Computed values

r2SCAN run on Y4Pd3Ag in No. 25 finished: interband imaginary permittivity ε″ at 0.5 eV = 42, interband imaginary permittivity ε″ at 0.75 eV = 44, interband imaginary permittivity ε″ at 1 eV = 31, interband imaginary permittivity ε″ at 1.25 eV = 23, interband imaginary permittivity ε″ at 1.5 eV = 17, interband imaginary permittivity ε″ at 2 eV = 14
r2SCAN+U run on Rb2AgCoO4 in No. 38 finished: effective mass of holes in the a direction = 17 m_e